With ωB97X-D3(BJ), we obtain for the gas-phase reaction YCl3 + HCOOH → Y(HCOO)Cl2 + HCl an entropy of activation at 298 K with respect to the free reactants (singlet channel, 1 bar standard state) of -161.7 J/(mol K) and a ZPVE term in the enthalpy barrier for the singlet channel with respect to infinitely separated reactants of -9.5 kJ mol⁻¹.